First-principles data

With SOGGA, we obtain for Ta4O5 [I4/m] (remark: doubtful: it includes the strain energy of another functional's geometry) a formation enthalpy of -1.80 eV per atom.